Relaxed structures from a DFT study of the reaction Al(CH3)F* → Al(CH3)* + F* on Al/Rh-terminated RhAl(110) precovered with 6.9 Al(CH3) per nm²

They can include metastable forms and reference structures, such as a clean host or a free molecule. Learned potentials proposed many of the starting structures, and made any amorphous part.

A slab (Al39C7H21Rh32), relaxed in rev-vdW-DF2 with the first 32 atoms held:
99
Lattice="10.3569 0 0 -3.4523 9.7646 0 0 0 25" pbc="T T F"
Rh 0.863 1.221 6
Al 3.452 1.221 6
Rh 6.042 1.221 6
Al 8.631 1.221 6
Al 0 3.662 6
Rh 2.589 3.662 6
Al 5.178 3.662 6
Rh 7.768 3.662 6
Rh -0.863 6.103 6
Al 1.726 6.103 6
Rh 4.315 6.103 6
Al 6.905 6.103 6
Al -1.726 8.544 6
Rh 0.863 8.544 6
Al 3.452 8.544 6
Rh 6.042 8.544 6
Al 0 0 8.114
Rh 2.589 0 8.114
Al 5.178 0 8.114
Rh 7.768 0 8.114
Rh -0.863 2.441 8.114
Al 1.726 2.441 8.114
Rh 4.315 2.441 8.114
Al 6.905 2.441 8.114
Al -1.726 4.882 8.114
Rh 0.863 4.882 8.114
Al 3.452 4.882 8.114
Rh 6.042 4.882 8.114
Rh -2.589 7.324 8.114
Al 0 7.324 8.114
Rh 2.589 7.324 8.114
Al 5.179 7.324 8.114
Rh 0.843 1.238 10.219
Al 3.463 1.21 10.198
Rh 6.042 1.211 10.2
Al 8.62 1.233 10.226
Al -0.013 3.662 10.237
Rh 2.554 3.667 10.198
Al 5.174 3.663 10.235
Rh -0.867 6.103 10.241
Rh 4.332 6.088 10.228
Al -1.708 8.54 10.225
Rh 0.892 8.532 10.218
Al 3.446 8.539 10.232
Rh 6.071 8.544 10.198
Rh 7.748 3.673 10.256
Al 1.735 6.112 10.255
Al 6.903 6.104 10.259
Al 0.012 0.014 12.325
Rh 7.777 0.06 12.3
Rh 4.34 2.437 12.271
Al 3.363 4.781 12.308
Al 8.6 4.88 12.349
Al 0.061 7.332 12.343
Al 5.223 7.453 12.261
Rh -0.852 9.732 12.281
Al 1.801 2.369 12.351
Al 6.853 2.473 12.354
Rh 0.813 4.861 12.431
Rh 2.668 7.275 12.413
Rh 9.488 2.443 12.455
Rh 5.984 4.966 12.534
Rh -2.552 7.331 12.463
Al 1.739 9.751 12.481
Al 8.473 1.138 14.319
Al -1.591 8.732 14.312
Al 0.167 3.518 14.376
Al 4.771 3.519 14.386
Al 1.669 6.102 14.422
Al 4.269 6.235 14.392
Al 7.008 6.147 14.49
H 6.17 7.848 15.843
H -1.496 5.083 15.935
C 5.269 7.209 15.895
H 4.453 7.945 16.023
C 7.83 5.42 16.135
C 8.222 1.08 16.27
C 4.823 2.934 16.273
C 0.654 3.193 16.262
C 1.209 6.668 16.276
H 1.307 7.765 16.333
C -1.572 9.082 16.251
H 0.978 2.145 16.363
H 5.47 2.054 16.403
H 2.659 0.063 16.478
H 7.363 0.442 16.533
H 7.266 4.547 16.5
H 3.8 2.639 16.559
H 1.492 3.832 16.579
H 0.189 6.402 16.588
H -2.536 9.499 16.588
H 8.028 2.087 16.673
H 9.106 0.684 16.793
H 5.329 6.608 16.814
H -1.369 8.187 16.856
H -0.176 3.354 16.964
H 5.151 3.712 16.978
H 1.904 6.236 17.012
H 7.886 6.15 16.957
